compound & space group & system & method & remark & result \\
\hline
Y_Mo–V_Se complex in free-standing monolayer 2H-MoSe2 & - & - & hybrid DFT (HSE06) & a lower bound, as the guest's own compounds aren't counted; not checked against measurements & neutral-state formation energy at Mo-rich chemical potentials, with hexagonal close-packed yttrium as the Y source 1.31 eV; neutral-state formation energy at Se-rich chemical potentials, with hexagonal close-packed yttrium as the Y source 0.15 eV \\
amorphous oxide with a metal composition of In:Ga:Zn = 5:1:3 & - & O atom (bonded to 4 In; 3.35 Å from the defect) at interstitial H (charge -1; as H on metal; nearest metals Zn at 1.7 Å, In at 1.9 Å, In at 2.7 Å, In at 3.3 Å and Ga at 3.3 Å) & LAK on r2SCAN geometries & such values missed their lab check; a learned potential made the glass; usually not the lowest form at this charge & nuclear quadrupole coupling constant C_Q of ¹⁷O 2.03 MHz \\
θ-Al2O3 & - & (Si_Al + Si_Al) complex, charge -1, spin 1/2, on the Al site with 4 O at a mean 1.77 Å and the Al site with 6 O at a mean 1.93 Å, about Cs symmetry, nucleus: Al with 4 O at 1.77 to 1.82 Å, 2.72 Å from the atom with the most spin, mean of 2 alike & DD-PBE0 on HSE06 geometries & this charge is never the stable one; the isotropic part lacks core polarization & isotropic hyperfine parameter a for ²⁷Al 73.9 MHz; ²⁷Al anisotropic hyperfine constant b (A∥ = a + 2b) 11.8 MHz \\
wurtzite AlN & P63mc & Ru_Al, charge -1, spin 1, about C3v symmetry, nucleus: Ru with 4 N at 2.11 to 2.13 Å, part of the defect and with the most spin & hybrid DFT (HSE06) & not checked against measurements; the ground state is unsure & C_Q(¹⁰¹Ru) 188 MHz; asymmetry parameter η 0.00 \\